Computed values

crystal; symmetry; case; method; remark; energy of substitution [eV]
Y₂AuZn₃Ga₄; C222, No. 21; Ga-site Al (site 1 of 3), 1 in 12; r2SCAN+SOC; doubtful: it includes the strain energy of another functional's geometry; 0.05
Pd₉Au₂Zn; P4/mmm, No. 123; Pd-site Ag (site 2 of 4), 1 in 36; PET-MAD-S 1.6 (machine-learned potential); -; -0.14
SnTe3; P4/mmm; In substituting for Sn, 1 in 8; r2SCAN meta-GGA; -; -0.22
NbCo₂; Fd3̄m, No. 227; Nb-site Fe, 1 in 8; r2SCAN meta-GGA; doubtful: the cells may be in different spin or electronic states, so their differences needn't come from the stated change; -2.03
half-Heusler TiPtGe; F4̄3m, No. 216; Pt-site Na, 1 in 8; r2SCAN meta-GGA; -; 6.82
Ti₂GaN; P6₃/mmc, No. 194; Ti-site Mo, 1 in 16; HSE06 hybrid DFT; -; 1.97
Sb2AsS2; C2/m; Ru substituting for Sb (3-fold site), 1 in 12; DFT-LDA; doubtful: it includes the strain energy of another functional's geometry; 1.60
CaY2Al9; R-3m; Sr substituting for Y, 1 in 8; r2SCAN+SOC; -; 1.16
Zr₃N₂; C2/m, No. 12; Zr-site Ti (site 1 of 2), 1 in 21; HSE06 hybrid DFT; -; 0.63
Y₈Te; P6̄2m, No. 189; Y-site Bi (12-fold site), 1 in 24; r2SCAN meta-GGA; -; -0.71
cesium sodium bismuth chloride; Fm3̄m, No. 225; Cl-site O, 1 in 18; SevenNet-0 (machine-learned potential); -; 1.41
Ti2CSb; R-3m; B substituting for C, 1 in 7; vdW-DF2; doubtful: it includes the strain energy of another functional's geometry; 0.78
Mg3CuAl3Ge2; P31m; Bi substituting for Ge, 1 in 6; HSE06 hybrid DFT; -; 0.83
MgAg2SnTe4; I-4; Ga substituting for Sn, 1 in 5; r2SCAN+SOC; doubtful: it includes the strain energy of another functional's geometry; -0.17
rock-salt InAs; Fm-3m; Sb substituting for In, 1 in 27; DFT (PBEsol); doubtful; 0.24
CsNaSb; I4/mmm, No. 139; Sb-site As, 1 in 10; PET-MAD-S 1.6 (machine-learned potential); -; 0.20
MgZn2Al2; I4/mmm; Ni substituting for Zn, 1 in 10; MACE-MPA-0 (machine-learned potential); -; -1.10
SnGe₂Si₃N₈; Imm2, No. 44; N-site P (next to 2 Ge and 2 Si), 1 in 16; MACE-MPA-0 (machine-learned potential); -; 3.58
BaIr2In9; P6/mmm; Cd substituting for In (10-fold site), 1 in 18; HSE06 hybrid DFT; -; 0.08
FeAl; Pm-3m; Nb substituting for Al, 1 in 16; mBEEF; doubtful: it includes the strain energy of another functional's geometry; -1.30
Au₅Ag₄Al; P4/mmm, No. 123; Al-site Tl, 1 in 4; PET-OMat-S (machine-learned potential); -; 2.17
InGaAl₂P₄; Pmm2, No. 25; Ga-site Ru, 1 in 4; HSE06 hybrid DFT; doubtful: it includes the strain energy of another functional's geometry; 1.88
YZnGa₂; P4/mmm, No. 123; Y-site Ca, 1 in 8; r2SCAN meta-GGA; -; 1.16
sodium trithiocarbonate; C2/c, No. 15; Na-site Zn, 1 in 12; r2SCAN meta-GGA; -; 2.00
SrPt2B; P3212; Al substituting for B, 1 in 9; r2SCAN+SOC; doubtful: it includes the strain energy of another functional's geometry; -0.54
barium zirconate; I4/mcm, No. 140; Ba-site Ti, 1 in 6; r2SCAN+D3(BJ); doubtful: it includes the strain energy of another functional's geometry; 3.67
GeSi7; Pmn21; In substituting for Ge, 1 in 4; DFT (PBEsol); doubtful; 1.16
ordered Cd₀.₅Zn₀.₅O; I4̄2d, No. 122; Zn-site Ga, 1 in 8; vdW-DF-cx; doubtful: it includes the strain energy of another functional's geometry; -1.06
TaMo₂; I4/mmm, No. 139; Mo-site Fe, 1 in 18; DFT (PBEsol); -; 0.96
Ti₃Ni₄; R3̄, No. 148; Ni-site Ta (14-fold site), 1 in 16; DFT (PBEsol); -; 1.24
3C-SiC; F-43m; Li substituting for Si, 1 in 27; r2SCAN meta-GGA; -; 5.40
BaLa₂S₄; I4̄2d, No. 122; S-site Sb, 1 in 16; optB88-vdW; doubtful: it includes the strain energy of another functional's geometry; 3.87